DFT results

When atomic H adsorbed on Ru(0001) precovered with 5.9 O per nm² (1.02 nm² cell) is calculated with r2SCAN+rVV10//rev-vdW-DF2 (remark: the same calculation in rev-vdW-DF2 missed its lab check on clean surfaces), the energy of formation from H2(g) is -0.40 eV and the adsorption energy difference from the bare surface (positive if weaker) is 0.33 eV. When an O atom (bonded to 3 Ga; 2.90 Å from the defect) at an O vacancy (charge 0; the missing O was bonded to 3 Ga; nearest metals Ga at 1.6 Å, Ga at 1.6 Å, Ga at 1.9 Å, Ga at 3.4 Å and Ga at 3.5 Å) in amorphous Ga2O3 is calculated with HSE06 on r2SCAN geometries (remark: such values missed their lab check; a learned potential made the glass), the electric quadrupole coupling constant C_Q of the O-17 nucleus is 6.37 MHz. When the V(Lu) defect in lutetium monosilicide (LuSi) (Cmcm, #63) is calculated with RPBE + transition-state theory with r2SCAN vibrations (remark: the same calculation in r2SCAN missed its lab check on diffusion in compounds), the base-10 logarithm of the a-axis defect diffusivity in cm²/s at 300 °C is -20.0. We ran optB88-vdW//rev-vdW-DF2 on ScBr3* + H* -> ScBr2* + HBr* on Al/Sc-terminated Al3Sc (111) (remark: this method puts whole depositions too far uphill) and found that its reaction energy E_rxn, non-interacting separate adsorbates is 2.63 eV. We ran r2SCAN-D4//ωB97X-D3(BJ) on the gas-phase reaction MoOCl4 + HOSiH2OSiH2OH → MoO(OSiH2OSiH2OH)Cl3 + HCl (second reactant: a molecular model of a pair of neighbouring silanols; surface modeled: silica) (remark: not checked against measurements; the new group bends back onto the metal, which a surface may not allow) and found that its enthalpy of reaction at 298 K is -53.7 kJ mol⁻¹. When the reaction O-Sn(NMe2)3* + NH2 → O-Sn(NMe2)2(NMeCH2)* + NH3 (hydrogen abstraction by a radical; following O-H* + Sn(NMe2)4 → O-Sn(NMe2)3* + HNMe2; the grafted Sn is bonded to one O of the surface) on low-cristobalite SiO2(101) with 4.9 single silanol groups per square nanometre (1.63 nm² supercell) is calculated with ωB97M-V//r2SCAN+rVV10 (remark: not checked against measurements), the adsorption energy before reaction, E(adsorbed) − E(separated) is -0.01 eV, the energy change on going from the separated reactants to the separated products is -0.81 eV, the reaction energy excluding product desorption (separated reactants to adsorbed products) is -1.37 eV and the desorption energy of the gaseous product is 0.56 eV. When the band of the symmetric N-H stretch of hydrogen-bonded NH2 bonded to Si (6 modes per cell) on β-Si3N4(10-10) with surface densities of 4.5 nm⁻² for NH2 and 4.5 nm⁻² for NH (1.3 nm² surface cell) is calculated with r2SCAN+rVV10 (remark: such values missed their lab check in r2SCAN+rVV10), the intensity-weighted centroid of the harmonic frequencies is 3420 cm-1 and the vibrational wavenumber in the harmonic approximation with hydrogen exchanged for deuterium is 2477 cm-1. When trifluoroacetylacetone (enol) adsorbed on TiN(111), with a full layer of NH in the places of the next N (non-dissociative adsorption, θ = 1.08 nm⁻²) is calculated with r2SCAN+rVV10 (remark: not checked against measurements; an idealized termination), the Ead (negative values indicate attraction to the surface) is -0.71 eV. When the reaction O-[C4H12NSi]* + Zr(NMe2)4 → O-Zr(NMe2)3* + [C4H12NSi]NMe2* (Zr(NMe2)4 = tetrakis(dimethylamido)zirconium) at a full inhibitor layer of bis(dimethylamino)dimethylsilane (bound by SiMe2(NMe2)2 + H* → SiC4H12N* + C2H7N; 2.3 per nm²) on hydroxylated m-ZrO2(-111) with 4.5 × 10¹⁴ bridging OH/cm² (surface cell area 1.33 nm²) is calculated with HSE06-D3(BJ)//r2SCAN+rVV10 (remark: not checked against measurements; from a constrained structure, not a true saddle; the reference layer relaxed to a lower form), the transition-state energy referenced to the reactants at infinite separation is 3.33 eV and the energy barrier with respect to the adsorbed state is 4.03 eV. We ran DFT (r2SCAN) on tungsten silicide (WSi2) (I4/mmm, #139) (C11b-type structure, tensile axis [110], uniaxial stress state) (remark: past the first instability in r2SCAN) and found that its bond distance r_W–Si (bond with the largest elongation, ε_tensile = 27.5%) is 3.162 Å. We ran rev-vdW-DF2//r2SCAN+rVV10 on EtOH adsorbed on bare monoclinic HfO2(001) (coverage 0.95 per nm², intact) (remark: the surface is metastable, as it has a lower form; at best metastable, as a reacted form is lower in r2SCAN+rVV10) and found that its Ead (negative values indicate attraction to the surface) is -1.62 eV. When the V(Al)-C(Al) associate in alpha-aluminium oxide (R-3c, #167) (charge +1, spin 3/2, about C1 symmetry, nucleus: O with 4 Al at 1.85 to 2.07 Å, 2.44 Å from the atom with the most spin) is calculated with PBEsol on HSE06 geometries (remark: a state with opposed spins is lower; the ground state is unsure), the isotropic hyperfine parameter a for ¹⁷O is -4.66 MHz, the anisotropic ¹⁷O hyperfine coupling constant b (A∥ = a + 2b) is -8.91 MHz and the local spin population from Voronoi analysis is 0.173 electrons. When the splitting of Ta(C2H5)Br4* into TaBr4* and C2H5* on the Al3Ta(110) surface with aluminum as the outermost layer is calculated with RPBE//rev-vdW-DF2 (remark: the barrier may be too low, as DFT didn't follow the whole path), the forward activation barrier from the adsorbed reactant is 0.32 eV. We ran r2SCAN on r2SCAN+rVV10 geometries on a surface Ti atom (bonded to 5 O, and to O of the adsorbate; 0.8 Å below the adsorbate-free surface's top heavy atom) beside reacted MoOCl4 (split into Cl3MoO (on O and Ti) and Cl (on Ti)) on clean (101) face of TiO2 in the anatase structure (areal coverage of 0.86 per square nanometer) (remark: other products may be lower) and found that its Ti Bader charge (ground state) is 2.29 e and its Bader charge of Ti with the core hole (hole charge included) is 2.09 e. We ran DFT (r2SCAN) on interstitial oxygen in amorphous indium gallium oxide (In:Ga = 1:2) (Fermi energy at the conduction band edge, ½O2 reference, site relaxing to an O–O peroxide dimer in the 0 charge state, with Ga at 1.95 Å and In at 2.18 Å on one end, two In at 2.14 and 2.15 Å on the other) (remark: a learned potential made the glass; not checked against measurements, and a related check on crystals missed; one site in one model) and found that its E_form, charge state 0 is 0.54 eV. We ran r2SCAN+rVV10//rev-vdW-DF2 on detachment of acac from SiH3 in SiH3OC(CH3)(CHC(CH3)(O))* on Mo(321), with both fragments remaining adsorbed (acac: acetylacetonate) (remark: the same calculation in rev-vdW-DF2 missed its lab check; it probably has a faster way to split) and found that its transition-state energy relative to the gas-phase reactant is -4.54 eV.